Mg₂V(PO₄)(P₂O₇) (space group P2₁/c, No. 14) by r2SCAN+U → magnetization 0.12 T
Ga₅Sn₂ (space group C2/m, No. 12) by r2SCAN meta-GGA → ωp 7.15 eV, RMS Fermi velocity 10.9 ×10⁵ m/s, product of resistivity and mean free path 11.2 ×10⁻¹⁶ Ω m², minimum plasma energy ħω_p 4.50 eV, maximum Drude plasma frequency 8.29 eV, product of resistivity and electron mean free path along the most favourable axis 8.55 ×10⁻¹⁶ Ω m²
ScPtAs (space group F4̄3m, No. 216) by r2SCAN meta-GGA → bulk-to-shear modulus ratio 2.57, P-wave velocity VP 4.67 km s⁻¹, transverse sound velocity 2.36 km s⁻¹, average sound velocity 2.65 km s⁻¹, characteristic Debye temperature Θ 294 K, κ_min 0.73 W m⁻¹ K⁻¹
Ce₄SbTe₃ (space group I4/mmm, No. 139) by HSE06 hybrid DFT → calculated bandgap 0.00 eV